First-principles data

formula & space group & system & method & remark & result \\
\hline
three-coordinated Ge defect (2 × Ge, 1 × O neighbors) near the interface of Ge(001) with GeO$_2$ & - & 0.9 Å into the Ge from interface 1, total charge 0, reaction: Ge-H + H2O → Ge-OH + H2 & HISS & one path at one site in one model; an end point may not be fully relaxed; the path dips below its start; not checked against measurements & IS energy vs. isolated neutral passivated site + H$_2$O(g) 0.39 eV \\
gas-phase dissociative ionization e⁻ + InH2(NEt2) → InH2 + NEt2⁺ (rearranged) + 2 e⁻ & - & - & B2GP-PLYP-D3(BJ)//ωB97X-D3(BJ) & not checked against measurements & thermodynamic threshold (T = 0 K) 7.81 eV \\
amorphous In-Ga mixed oxide with a molar In-to-Ga ratio of 1:1 & - & In atom (bonded to 5 O; 2.80 Å from the defect) at interstitial H (charge -1; as H on metal; nearest metals In at 1.8 Å, Ga at 2.7 Å, In at 2.8 Å, Ga at 2.9 Å and Ga at 3.1 Å) & HSE06 on r²SCAN geometries & such values missed their lab check, which had only other elements; a learned potential made the glass; usually not the lowest form at this charge & ¹¹⁵In quadrupolar coupling constant C_Q 274 MHz \\
α-cristobalite SiO$_2$(101) slab with single (Q3) silanols at a coverage of 4.9 nm⁻² & - & C atom (bonded to 3 H and In; one of 3 alike) of intact adsorbed InMe3, coverage 0.61 per nm² & PBEsol ΔSCF on r²SCAN+rVV10 geometries & its lab check passed, but had no case like this & binding energy E$_b$ of the carbon 1s level with respect to the vacuum level of the surface without adsorbates (calibrated to one measured line) 288.68 eV \\
aqueous-phase oxidation of InCl$_2$(H$_2$O)-NH$_2$ (a model cluster for InN) with H$_2$O$_2$ at the In-N bond & - & 3 further explicit waters, etchant at 1 mol/L, multistep oxidation & PBE0-D3(BJ)/SMD//B3LYP-D4 & this method missed its lab check; the metal has fewer neighbors than in many solids, so may react far more easily than its film; the metal may hold too few waters; ωB97M-V's barriers on metals are below measured ones & free energy of activation ΔG$_{act}$ (25 °C, max. rise from reactants or any prior minimum) 133.8 kJ/mol; log10 of the per-bond transition state theory rate in s⁻¹ at 25 °C in 1 M etchant -10.6 \\
amorphous In-Ga-Zn oxide (In:Ga:Zn = 1:2:1) & - & O atom (bonded to 2 Ga and 1 Zn; 2.77 Å from the defect) at interstitial H (charge -1; as H on metal; nearest metals Zn at 1.7 Å, Ga at 1.9 Å, Ga at 2.5 Å, Ga at 2.8 Å and Zn at 3.1 Å) & r2SCAN & not checked against measurements; a learned potential made the glass; usually not the lowest form at this charge; includes a lasting rearrangement of the glass; without the cell's charged background, about 0.2 eV higher per unit of positive charge; with the core hole its sign may differ & initial-state contribution to the O 1s binding energy shift from the average over O atoms in the defect-free film -0.02 eV; ΔE$_B$(O 1s, initial state) with respect to the same site in the defect-free cell -0.04 eV \\
monoclinic hafnium dioxide & - & $\mathrm{Mo_{Hf}}$ & HSE06 & - & no-phonon line energy for electron trapping by the defect in charge state +1 3.10 eV; Franck–Condon shift for electron capture at charge +1 1.07 eV; mean energy of the phonons coupled to electron capture by a center of charge +1 81 meV; lower bound on the Huang–Rhys factor S for electron capture in charge state +1 13.2; classical electron capture barrier for charge state +1 0.95 eV; emission peak energy for radiative electron capture in charge state +1 2.02 eV \\
reaction Ru(acac)3* + H* → Ru(acac)2* + Hacac* on Ru(10-11) & - & Hacac: acetylacetone (enol), acac: acetylacetonate & optB88-vdW//rev-vdW-DF2 & this method puts whole depositions too far uphill; close to its periodic image, so may depend on the cell's size & energy change of the surface reaction, each species adsorbed on its own 0.17 eV \\
cyclo[CH(SiI2)CHCHCHCH] adsorbed on Ni/Si-terminated NiSi(010) (axes b < a < c) & - & - & rev-vdW-DF2 & a bond is so stretched that an adsorbate may be little more than its pieces & minimum adsorbate–surface Si–Ni distance 2.21 Å; minimum adsorbate–surface I–Ni distance 2.63 Å; minimum adsorbate–surface C–Si distance 1.93 Å; minimum adsorbate–surface C–Ni distance 2.15 Å; I–Si bond length in the adsorbate 2.49 Å; Si–C bond length in the adsorbate 1.91 Å \\
Si–Si bond cleavage in the SiGe cluster model Si(GeH$_3$)(SiH$_3$)(OH)-SiH$_3$ by OH⁻ in aqueous solution & - & 3 further explicit waters, etchant at 1 mol/L, associative path & PBE0-D3(BJ)/SMD//B3LYP-D4 & this method missed its lab check & free energy of activation ΔG$_{act}$ (25 °C, max. rise from reactants or any prior minimum) 61.8 kJ/mol; log10 of the per-bond transition state theory rate in s⁻¹ at 25 °C in 1 M etchant 2.0 \\
wurtzite GaN & P63mc & B on Ga's site next to F on N's site, charge +2, Cs symmetry & PBEsol at r²SCAN's lattice & - & average B–N bond length over 3 bonds to the defect B 1.529 Å; average F–Ga bond length over 3 bonds to the defect F 2.102 Å \\
silicon substituted for carbon near the interface of SiO$_2$ with the (11$\bar{2}$0) face of 4H-SiC & - & 0.3 Å into the 4H-SiC from interface 2, at a site bonded to 1 O + 3 Si & HSE06 & one site in one model; this method missed its lab check; includes rebonding & Franck–Condon level for +1 → 0 above the valence band top of 4H-SiC 2.27 eV; structural relaxation energy after vertical charging, q = +1 to q = 0 0.98 eV; Franck–Condon level for 0 → +1 above the valence band top of 4H-SiC 0.34 eV; structural relaxation energy after vertical charging, q = 0 to q = +1 0.95 eV; mass-weighted structural difference between the equilibrium geometries in charge states +1 and 0 2.5 amu^½ Å \\
CH$_2$C* → CH$_2$* + C* on Si-terminated PtSi(011) (b < a < c setting) & - & - & optB88-vdW//rev-vdW-DF2 & not checked against measurements; the surface itself rearranges & energy change of the surface reaction, each species adsorbed on its own 1.39 eV \\
gaseous MoCl5(NMe3)⁻ & - & triplet, anion of: pentachloro(trimethylamine)molybdenum & ωB97X-D3(BJ) & - & highest Hirshfeld spin population among the chlorine atoms 0.12; Hirshfeld spin population on the trimethylamine ligand 0.04 \\
reaction Ni(cyclo[C(CHCH3)CHCHCHCH])(EtCp)* → Ni(EtCp)* + cyclo[C(CHCH3)CHCHCHCH]* on Ni-terminated δ-Ni2Si(100) (axes b < a < c) & - & - & r²SCAN+rVV10//rev-vdW-DF2 & the same calculation in rev-vdW-DF2 missed its lab check; the saddle has no imaginary mode on a rigid slab; the barrier may be too low, as DFT didn't follow the whole path & intrinsic activation energy of the surface step, from the adsorbed reactant 0.54 eV \\
Y- and Ta-codoped o-ZrO$_2$ (Pca2₁), Y at 6.25% and Ta at 6.25% of the cation sublattice & - & clamped to the polar phase's (001) plane at -2% biaxial strain, in its own lowest orientation, one quasi-random Zr28Y2Ta2O64 cell & r2SCAN & not checked against measurements & calculated E$_g$ (counting any defect levels) 4.2 eV \\
Mg–Sb pair (neutral atoms, isolated) & - & lowest electronic state found, relative to the separate atoms & scalar-relativistic MP2 & not checked against measurements; less sure, as one determinant describes the pair poorly; the basis may hold a barely bound electron too tightly & V(r = 0.4 Å) 2203.6 eV \\
the aqueous cleavage of the Ge-Ge bond of GeH2(GeH3)-GeH3 (a cluster model of germanium) by HF with H3O⁺ & - & 3 further explicit waters, etchant at 1 mol/L, its parts already together, direct path with no adduct & LC-ωPBE-D3(BJ)/SMD//B3LYP-D4 & this method missed its lab check & ΔG(separated reactants → reactant complex) at 25 °C 25.6 kJ/mol; free energy of activation (ΔG‡) measured from the separate reactants for Ge-Ge bond rupture accompanied by Ge-F bond formation and 3 hydrogen transfers at 25 °C 188.0 kJ/mol; relative free energy of the product complex (PC) at 25 °C, with the sum of the isolated reactants set to zero 23.6 kJ/mol \\
amorphous In-Ga mixed oxide with a molar In-to-Ga ratio of 1:5 & - & O atom (bonded to 3 Ga at 1.85 to 2.03 Å), defect-free, quenched sample 2 & HSE06 on r²SCAN geometries & such values missed their lab check; a learned potential made the glass & nuclear quadrupole coupling constant C_Q of ¹⁷O 5.76 MHz \\
amorphous InGaZnO$_4$ with a low mass density of 5.24 g cm⁻³ & - & Ga atom (neighbours O at 1.80, 1.82 and 1.84 Å; H at 1.70 Å; nearest metal Ga at 3.11 Å; 1.7 Å from the defect) at an O vacancy holding one H (charge +1; as H on metal; the missing O was bonded to 2 Ga and 2 Zn; nearest metals Ga at 1.8 Å, Ga at 1.9 Å, Zn at 2.6 Å, Zn at 3.3 Å and Zn at 3.6 Å) & r2SCAN & such values missed their lab check; a learned potential made the glass & quadrupole interaction constant C_Q of the ⁷¹Ga nucleus -19.4 MHz; asymmetry parameter of the nuclear quadrupole interaction 0.73 \\
a free-standing (110) film of 10 cation layers cut from rock salt (Fm-3m) MgO & - & 2×2 cell, with 2 × (O added as a peroxide) on each face per 50 Å² cell & r²SCAN+rVV10 & not checked against measurements & diagonal component of the surface stress tensor along the 5.92 Å cell edge (tension positive) -2.79 N/m; surface stress τ transverse to the 5.92 Å unit-cell edge (τ > 0 tensile) 2.72 N/m; surface shear stress magnitude along the 5.92 Å cell vector 0.00 N/m \\
CH$_3$CH(CH$_3$)NCHCHNC(CH$_2$)CH$_3$ on the mixed aluminum/nickel-terminated NiAl (110) surface & - & - & optB88-vdW//rev-vdW-DF2 & the same calculation in rev-vdW-DF2 missed its lab check on binding energies & adsorption Gibbs free energy ΔG$_{ads}$(T, p) at T = 200 °C and p = 10 Pa, harmonic approximation -0.81 eV; adsorption Gibbs free energy ΔG$_{ads}$(T, p) at T = 300 °C and p = 10 Pa, harmonic approximation -0.47 eV; adsorption Gibbs free energy ΔG$_{ads}$(T, p) at T = 400 °C and p = 10 Pa, harmonic approximation -0.13 eV \\
diamond cubic elemental silicon & - & $\mathrm{As_{Si}}$, in the growth that favours it most, with chemical potentials relative to the elements of -0.24 eV for As and 0 eV for Si & r²SCAN with HSE06 band edges & not checked against measurements & E$_{form}$ at the VBM (q = +1) -0.24 eV; formation energy ΔE$_f$ with the Fermi level at the center of the bandgap 0.33 eV \\
Si0.5Ge0.5(100), with OH on each dimer's Si and H on its Ge, on alternate sides of the row & - & reaction O-H* + MoO2Cl2 → O-MoO2Cl* + HCl (first ligand exchange), 1.22 nm² cell & transition-state theory on RPBE//r²SCAN+rVV10 & r2SCAN+rVV10 missed its lab check on barriers; one random arrangement of the alloy & base-10 logarithm of the per-site rate (s⁻¹, per free site) of barrier crossing from the gas at 1 Torr and 100 °C -9.7; base-10 logarithm of the per-site rate (s⁻¹, per free site) of barrier crossing from the gas at 1 Torr and 200 °C -7.6; base-10 logarithm of the per-site rate (s⁻¹, per free site) of barrier crossing from the gas at 1 Torr and 300 °C -6.2; base-10 logarithm of the per-site rate (s⁻¹, per free site) of barrier crossing from the gas at 1 Torr and 400 °C -5.2 \\
the aqueous half-reaction [MoOF4(OH)]²⁻ + H⁺ + e⁻ ⇌ [MoF4(OH)2]²⁻ & - & - & ωB97M-V/C-PCM//B3LYP-D4 with no outer waters & the same calculation in ωB97M-V/SMD missed its lab check & E⁰ vs. standard hydrogen electrode -0.22 V \\
Ca-doped monoclinic HfO$_2$ (P21/c) with Ca on 3.12% of cation sites and charge-compensating vacancies on 1.56% of O sites & - & clamped to the polar phase's (001) plane at -1% biaxial strain, in its own lowest orientation, one quasi-random Hf31CaO63 cell & HSE06 on r²SCAN+rVV10 geometries & not checked against measurements & energy difference from the polar Pca2_1 film, E − E$_{film}$(Pca2_1) -48.6 meV per formula unit \\
O interstitial in amorphous Ga-Zn-O (Ga:Zn = 2:1) & - & charge -2, as an oxide ion, with O bonded to Ga at 1.81 Å, Ga at 1.92 Å, Ga at 2.00 Å & r2SCAN & a learned potential made the glass & highest harmonic vibrational frequency of the defect atoms (host fixed) 718 cm-1; Bader partial charge on that oxygen -1.34 e \\
gaseous Ru(MeCp)(dmpd) & - & name: (2,4-dimethylpentadienyl)(methylcyclopentadienyl)ruthenium & ωB97X-D3(BJ) & - & zero point energy (ZPE) 7.523 eV \\
rearranged clean β-Ga$_2$O$_3$(010) following O → 2 Cl substitution at 5.1 sites/nm² & - & reaction O(surface) + Cl2(g) → 2 Cl(surface) + 1/2 O2(g), 1.37 nm² cell & RPBE//r²SCAN+rVV10 & not checked against measurements; a rebuilt layer, which a real surface needn't reach & mean ΔE$_{rxn}$ from zero up to this coverage -0.58 eV \\
gas-phase reaction BiCl2(NHtBu) → BiCl2 + NHtBu & - & - & a collision-limit estimate on CCSD(T)//PBE0-D3(BJ) & not checked against measurements & upper limit of log10 k∞ (k∞ in s⁻¹) at 200 °C -4.9; upper limit of log10 k∞ (k∞ in s⁻¹) at 300 °C -0.6; upper limit of log10 k∞ (k∞ in s⁻¹) at 400 °C 2.5 \\
SiF$_3$N(CH$_3$)$_2$ on the Si-terminated (111) surface of CoSi$_2$ & - & - & rev-vdW-DF2 & - & ΔE$_{ZPE}$ upon adsorption 0.02 eV; q$_{ads}$ (Bader) 0.01 e; Δφ on adsorption at 1.12 nm² per adsorbate -0.58 eV; upper end of the adsorbate's harmonic vibrational spectrum 3026 cm-1 \\
gas-phase reaction Si(CH3)2(N(CH3)2)2 + SiH3NHSiH3 → Si(CH3)2(N(CH3)2)(N(SiH3)2) + HN(CH3)2 & - & second reactant: a molecular model of an imide bridge; surface modeled: silicon nitride & transition-state theory with Eckart tunneling on ωB97M-V//ωB97X-D3(BJ) & not checked against measurements & log10 k$_{HPL}$ at 100 °C (k in cm³/molecule/s) -32.2; log10 k$_{HPL}$ at 200 °C (k in cm³/molecule/s) -29.0; log10 k$_{HPL}$ at 300 °C (k in cm³/molecule/s) -26.9; log10 k$_{HPL}$ at 400 °C (k in cm³/molecule/s) -25.3 \\